With r2SCAN+rVV10, we obtain for the reaction HfCp2Me2 → C12H15Hf* + H* (by C-H scission; HfCp2Me2 = bis(cyclopentadienyl)dimethylhafnium) on W (110), bare (cell footprint 1.13 nm²) a qB(reacting W, TS) from Bader charge analysis of 0.37 e, a qB(reacting C, TS) from Bader charge analysis of -0.57 e and a qB(reacting H, TS) from Bader charge analysis of -0.15 e.